Task: estimate the LAK on r2SCAN geometries result for an O atom (bonded to 2 In and 1 Ga; 3.01 Å from the defect) at an O vacancy (charge 0; the missing O was bonded to 2 In and 1 Ga; nearest metals Ga at 1.6 Å, In at 1.8 Å, In at 2.4 Å, Ga at 3.4 Å and In at 3.6 Å) in reduced-density amorphous InGaZnO4 (ρ = 4.75 g cm⁻³) (remark: such values missed their lab check; a learned potential made the glass).
Answer: ¹⁷O QCC (C_Q) 4.34 MHz